With LDA, we obtain for tetragonal europium(II) titanate ((001) in-plane biaxial strain of +1.2%) a calculated VBM–CBM gap of 0.00 eV. With PBE0@PBE, we obtain for tetragonal GeSi₅ (I4̄m2) (external pressure of 4 GPa) a calculated VBM–CBM gap of 1.62 eV.